Simulation summary

r²SCAN gives an Ir-on-Si substitution in α-quartz SiO2 in P3221 a distance from the Ir atom to its nearest neighbour, O (charge -1) of 1.96 Å, a displacement of the Ir atom from the lattice site (charge -1) of 0.02 Å, a distance from the Ir atom to its nearest neighbour, O (charge -2) of 2.00 Å, a displacement of the Ir atom from the lattice site (charge -2) of 0.11 Å, a distance from the Ir atom to its nearest neighbour, O (charge -4) of 2.11 Å and a displacement of the Ir atom from the lattice site (charge -4) of 1.13 Å.

HSE06 on r²SCAN geometries predicts that an O atom (bonded to 1 In, 1 Ga and 2 Zn; 3.89 Å from the defect) at interstitial H (charge +1; as a hydroxyl; nearest metals In at 2.5 Å, In at 2.7 Å, In at 2.7 Å, Zn at 2.7 Å and Ga at 2.7 Å) in InGaZnO4 quenched into the amorphous state at 3 K ps⁻¹ (remark: such values missed their lab check; a learned potential made the glass) has a quadrupole coupling C_Q of ¹⁷O of 3.24 MHz.